Simulation summary

With HSE06, we obtain for a W_In center in tetragonal InAlP₂ [No. 115] a distance between W and its nearest neighbor P in the -1 charge state of 2.35 Å and a magnitude of the W displacement from its lattice site for defect charge -1 of 0.02 Å.
Calculations on the reaction Ga(CH3)3(g) → Ga(CH3)2* + CH3* (dissociative adsorption; Ga(CH3)2 goes to the Sb atom and CH3 to the Ga atom) at two bonded surface atoms (bare Ga and bare Sb) on clean (110)-oriented GaSb surface (1.58 nm² slab cell) with ωB97M-V//r2SCAN+rVV10 (remark: r2SCAN+rVV10 missed its lab check on barriers) yield an Ea (relative to the adsorbed state) of 0.18 eV, a transition-state energy relative to the separated reactants of -0.67 eV, a reverse activation energy of 0.67 eV and an Ea,overall (largest energy increase from any state to a later one) of 0.18 eV.
With r2SCAN+rVV10, we obtain for an individual B atom on the (100) surface of Pd (remark: this method missed its lab check on barriers; the saddle lies beneath the surface; the slab's magnetism may be an artefact) a surface migration energy by the hopping mechanism, easiest direction of 0.913 eV.
Calculations on the reaction Al(CH3CH(CH2)CH3)(Me-amd)* → Al(Me-amd)* + CH3CH(CH2)CH3* on Al/Cu-terminated θ-CuAl2(101) (Me-amd: N,N'-dimethylacetamidinate) with rev-vdW-DF2 (remark: this method puts whole depositions too far uphill) yield a reaction energy with each species adsorbed separately of 0.17 eV.
Calculations on a Si atom (bonded to 4 O at 1.61 to 1.66 Å; bonded to the added O; 0.9 Å into the amorphous SiO2 from the interface) at interstitial O (charge -2; 0.3 Å into the amorphous SiO2 from the interface) in a stack of amorphous SiO₂ with an amorphous HfO₂ overlayer with r2SCAN ΔSCF on HSE06 geometries (remark: atoms' shifts narrowly missed their lab check; one small model of the interface; includes a wider rearrangement of the stack; atoms move off their sites; the frozen core made Si's shifts 12% too large in test molecules) yield a Si 2p BE shift vs. the same atom without the defect of -0.45 eV.
With HSE06 on r2SCAN+rVV10 geometries, we obtain for antipolar Pbca HfO₂ co-doped with 6.25% Y and 6.25% Gd on the cation sublattice and charge-compensated by 3.12% vacancies on the O sublattice (σ = 0, single SQS configuration, Hf₂₈Y₂Gd₂O₆₂) (remark: not checked against measurements; 4f levels left out) a computed bandgap energy (counting any defect levels) of 5.69 eV.
Calculations on CH2 adsorbed on Mo(110) precovered with 1.1 PhMe per nm² (1.75 nm² cell) with RPBE//rev-vdW-DF2 (remark: the same calculation in rev-vdW-DF2 missed its lab check on clean surfaces) yield a formation energy relative to CH₄(g) and H₂(g) of 0.72 eV.
With RPBE, we obtain for Au diffusion in bulk Rh (remark: the same calculation in r2SCAN missed its lab check) an Arrhenius activation energy for diffusion, including any point-defect formation term of 3.19 eV.
With r2SCAN+rVV10//rev-vdW-DF2, we obtain for the reaction CH3CH* + O* → CH3C* + OH* on Pt(111) (remark: the same calculation in rev-vdW-DF2 missed its lab check; the path may rise further; only an estimate, as no saddle converged) an energy barrier measured from the isolated adsorbed reactants of 1.27 eV.
Calculations on interstitial N near the interface of amorphous HfO2 on amorphous In3GaZn2O8 (0.6 Å into the amorphous In3GaZn2O8 from interface 2, bonded to 2 O at charge +3, bonded to 2 Hf + 1 In + 1 O at charge -1) with HSE06 (remark: one site in one model) yield a M_tot (spin) for charge state +3 of 0.00 Bohr magnetons, a nearest-neighbor distance of the N atom, to O, charge state +3 of 1.233 Å and a Q(N) from IAO analysis, charge state +3 of 0.29 e.
Calculations on a La_Zn center in rhombohedral indium gallium zinc oxide (ZnInGaO₄) [No. 160] (ordered model, q = +1) with r2SCAN + T-matrix (remark: not checked against measurements; the defect's scattering is probably a little low; a charged defect's resonance can depend on the cell's size; the real, disordered material conducts heat much less well) yield a minimum resonant phonon-scattering frequency, sharp or broad, from the phase shifts δ(ω) of 1.7 THz.
With r2SCAN+rVV10, we obtain for the band of the antisymmetric C-H stretch of CH2 bonded to C and O (the lower in wavenumber of 2 such; one mode per cell) at the reacting site after the step O-HfCl3* + glycol → O-HfCl2(OCH2CH2OH)* + HCl (earlier: HfCl4 binds at O-H and loses Cl as HCl) on α-cristobalite SiO2(101) with 4.9 single silanols per nm² (1.6 nm² cell) (remark: not checked against measurements; the product may have lower forms) an IR intensity per cell with the field normal to the surface of 7.3 km/mol.
Calculations on an O atom (bonded to 2 Ga and 2 Zn; 2.75 Å from the defect) at an O vacancy (charge +2; the missing O was bonded to 1 In and 2 Ga; nearest metals Ga at 2.2 Å, In at 2.2 Å, Ga at 2.8 Å, Zn at 3.0 Å and In at 3.1 Å) in amorphous In-Ga-Zn oxide (In:Ga:Zn = 2:3:1) with r2SCAN (remark: not checked against measurements; a learned potential made the glass; without the cell's charged background, about 0.2 eV higher per unit of positive charge; with the core hole its sign may differ) yield an initial-state ΔBE(O 1s) vs. the O mean in the defect-free film of 0.42 eV and an initial-state O 1s core-level shift (CLS) from the same atom's binding energy in the pristine structure of 0.12 eV.
With rev-vdW-DF2, we obtain for the reaction CHCHCHCC* → CHCHCH* + C2* on Al/Cu-terminated η2-CuAl(001) (axes b < c < a) (remark: not checked against measurements; the surface itself rearranges) a reaction energy with each species adsorbed separately of 0.33 eV.
Calculations on a surface N atom (bonded to 5 Ti, and to Si of the adsorbate; 0.2 Å above the adsorbate-free surface's top heavy atom) beside the adsorbed product of the step SiH2(NEt2)2 → SiH2(NEt2)* + NEt2* on bare TiN(100) (coverage 0.86 per nm²) with r2SCAN+rVV10 (remark: the program warned about the relaxation's electronic state; the product may have lower forms) yield a d_min(N–Ti) of 2.23 Å, a longest N–Ti bond of 2.28 Å and a N(surface)-Si(adsorbate) bond distance of 1.70 Å.
With r2SCAN with semicore states, we obtain for an O atom (bonded to 2 Ga and 1 Zn at 1.82 to 1.99 Å) in amorphous 3:2:1 indium-gallium-zinc oxide (pristine structure from quench run 8) (remark: such values missed their lab check; a learned potential made the glass) a ¹⁷O quadrupolar coupling constant C_Q of 5.30 MHz.
With r2SCAN with HSE06 band edges, we obtain for a Taᵢ center in cubic boron nitride (BN) [No. 216] (remark: a lower state may be missing; an unsure finite-size correction; the guest may have taken a host atom's site) a ZPL position for electron capture by a center of charge +3 of 3.51 eV, a relaxation energy for electron capture in charge state +3 of 0.45 eV, an average vibrational quantum for electron capture by a centre of charge +3 of 132 meV, a lower bound on the Huang–Rhys factor S for electron capture in charge state +3 of 3.4, a configuration-coordinate crossing-point barrier for electron capture by the +3 charge state of 5.19 eV and an emission FWHM at 300 K for electron capture in charge state +3 of 0.58 eV.
With HSE06 ΔSCF on r2SCAN geometries, we obtain for a Ga atom (neighbours O at 1.90, 1.91, 1.97 and 2.05 Å; H at 1.57 Å; nearest metal Ga at 3.04 Å; 1.57 Å from the defect) at interstitial H (charge -1; as H on metal; nearest metals Ga at 1.6 Å, Ga at 2.5 Å, Ga at 3.0 Å, Ga at 3.2 Å and Ga at 3.3 Å) in amorphous Ga2O3 (remark: not checked against measurements; a learned potential made the glass; usually not the lowest form at this charge; includes a lasting rearrangement of the glass; without the cell's charged background, about 0.2 eV higher per unit of positive charge) a core-electron binding energy shift ΔCEBE of Ga 2p from the Ga mean in the defect-free film of -0.68 eV.
Calculations on a Zn atom (bonded to 4 O; 2.63 Å from the defect) at an O vacancy (charge 0; the missing O was bonded to 2 In and 1 Zn; nearest metals In at 2.0 Å, Zn at 2.3 Å, In at 2.6 Å, Zn at 2.6 Å and In at 3.0 Å) in amorphous In-Ga-Zn oxide (In:Ga:Zn = 2:1:3) with LAK on r2SCAN geometries (remark: such values missed their lab check; a learned potential made the glass; it may ionize in a larger cell) yield a ⁶⁷Zn quadrupole coupling constant (C_Q) of 17.2 MHz.
With HSE06, we obtain for an Oᵢ center in luzonite-type Ga₃AlAs₄ (chemically ordered alloy) (remark: a lower state may be missing; a charge may not be stable; this method missed its lab check) a q_max (stable charge states) of 0.00 e and a lowest thermodynamically stable charge state of -2 e.
Calculations on an O atom (bonded to 2 Ga and 1 Zn; 3.83 Å from the defect) at interstitial H (charge -1; as a hydroxyl; nearest metals Zn at 2.3 Å, Zn at 2.4 Å, Zn at 2.6 Å, Zn at 2.7 Å and Ga at 3.0 Å) in amorphous Ga-Zn oxide (Ga:Zn = 1:2) with HSE06 on r2SCAN geometries (remark: such values missed their lab check; a learned potential made the glass; metals trap two of the electrons, and in HSE06 such forms are almost never as stable as charge +1; includes a lasting rearrangement of the glass) yield a ¹⁷O quadrupolar coupling constant C_Q of 5.24 MHz.
Calculations on the Ge_Zr–Fᵢ center in monoclinic zirconia (charge 0, spin 1/2, about C1 symmetry, nucleus: Ge with 4 O at 1.80 to 1.83 Å, part of the defect, 3.57 Å from the atom with the most spin) with PBEsol on HSE06 geometries (remark: a lower, rearranged state exists) yield a ⁷³Ge quadrupolar coupling constant of -30.8 MHz and a N↑ − N↓ in the atom's Voronoi cell of 0.000 electrons.
With HSE06 on r2SCAN geometries, we obtain for an In atom (bonded to 6 O; 3.95 Å from the defect) at an O vacancy holding two H (charge 0; as two H on metals; the missing O was bonded to 3 Ga; nearest metals Ga at 1.9 Å, Ga at 2.3 Å, Ga at 2.4 Å, Ga at 2.9 Å and Ga at 3.0 Å) in amorphous indium-gallium oxide (1:2 In:Ga) (remark: such values missed their lab check, which had only other elements; a learned potential made the glass) a quadrupole coupling constant C_Q of ¹¹⁵In of 164 MHz.
Calculations on a C atom (in a molecule with no bond to the surface; bonded to 2 H and 2 C; one of 2 alike) of intact adsorbed 3-hexyne on hydroxylated α-Al₂O₃ (0001) facet with bridge-bonded OH at a surface concentration of 15.3/nm² (adsorbed at a surface density of 0.73 × 10¹⁴ per cm²) with PBEsol ΔSCF on r2SCAN+rVV10 geometries yield an EB(C 1s) (adsorbate-free surface E_vac = 0, calibrated to one experimental line) of 290.21 eV.
Calculations on the elementary step NH₃* + Br* → NH₂* + HBr* on HfSi(210) with Si termination (b < c < a setting) with r2SCAN+rVV10//rev-vdW-DF2 (remark: the same calculation in rev-vdW-DF2 missed its lab check; a lower path, on which other bonds change too, may exist) yield an energy barrier measured from the isolated adsorbed reactants of 2.29 eV.
With r2SCAN+rVV10, we obtain for near-interface V_O, amorphous SiO₂ on 1L MoS₂ (4.5 Å into the amorphous SiO2 from interface 1, total charge 0, reaction: Si-Si + H2O → Si-OH + H-Si) (remark: one path at one site in one model; may include a change elsewhere in the stack; the reactants have a lower arrangement; not checked against measurements) an IS energy referenced to the separated reactants, neutral site and gas-phase H₂O of -0.63 eV.
Calculations on Ag on Zn's site next to Na on Zn's site in wurtzite ZnO [P63mc] (charge -1, Cs symmetry, atom: the defect's Na, with 4 O as neighbours) with r2SCAN yield an on-site force constant along the stiffest axis (all other atoms fixed) of 7.27 eV/Å², an intermediate principal value of the onsite force-constant tensor Φii (all other atoms clamped) of 6.62 eV/Å² and an on-site force constant along the softest direction (all other atoms fixed) of 6.05 eV/Å².
Calculations on the binding of NO₃⁻ to [Zn(NO₃)₂(H₂O)₄] in water to give [Zn(NO₃)₃(H₂O)₃]⁻ and H₂O (ligand, in any protonation state: nitrate) with ωB97M-V/SMD//B3LYP-D4 with 12 explicit outer waters (remark: this method missed its lab check; the method's mean absolute error on like measurements is 2.5 log units) yield a decadic logarithm of the complexation constant at 25 °C of -1.3 and a standard Gibbs free energy of reaction at 25 °C of 7.4 kJ mol⁻¹.
With harmonic transition-state theory on rev-vdW-DF2, we obtain for SiH₃CH₃* → CH₃* + SiH₃* on Cl-precovered, Si-terminated CoSi₂(111) (9.9 Cl/nm²) (simulation cell of 1.12 nm² in the surface plane) (remark: this method missed its lab check on clean surfaces' barriers; the surface itself rearranges; the layer has a lower arrangement that the search missed; may include a further rebuilding of the surface; no saddle, and the path may rise further) a base-10 logarithm of the forward reaction rate constant in s⁻¹ at 200 °C of -21.6, a base-10 logarithm of the forward reaction rate constant in s⁻¹ at 300 °C of -15.2 and a base-10 logarithm of the forward reaction rate constant in s⁻¹ at 400 °C of -10.7.
With HSE06 on r2SCAN geometries, we obtain for AlN (P63mc) with S on 2.78% of the N sites (1.3×10²¹ cm⁻³) (periodic array of neutral dopants, at the undoped r2SCAN lattice, site symmetry m, no spin-orbit coupling) (remark: not checked against measurements) a ratio of doped to pristine conduction band velocity where EF would lie with one electron per dopant, corrected for the array's zone folding of 0.94, an unfolded CB spectral weight at EF assuming 1 e⁻ per dopant of 83 %, a S-projected weight of the conduction band at the EF expected for one electron per dopant of 2.5 % and a host CB weight on the substitution site before doping (at EF for one electron per dopant) of 0.9 %.
With PBEsol ΔSCF on HSE06 geometries, we obtain for an O atom (bonded to 4 Hf at 2.02 to 2.80 Å; 6.0 Å from the defect's centre; 5.5 Å into the amorphous HfO2 from the interface) at an O vacancy (charge -2; 0.5 Å into the amorphous HfO2 from the interface) in a stack of amorphous Al₂O₃ with an amorphous HfO₂ overlayer (remark: atoms' shifts narrowly missed their lab check; one small model of the interface; includes a wider rearrangement of the stack) an O 1s BE shift vs. the same atom without the defect of -0.42 eV, an initial-state component of the O 1s CLS vs. the same atom in the defect-free cell of -0.29 eV and a contribution of final-state screening to the oxygen 1s XPS shift compared with the same atom without the defect of -0.13 eV.
With PBEsol, we obtain for random substitution of aluminum by ruthenium in tetragonal Ru₂Al₃ [No. 139] (10% Al-site defects, equivalent to 6.0 in every 100 lattice sites, spins initialized ferromagnetically) a shortest Ru–Ru distance of 2.45 Å, a minimum interatomic distance r_min for Ru-Al pairs of 2.46 Å and a shortest Al–Al distance of 2.63 Å.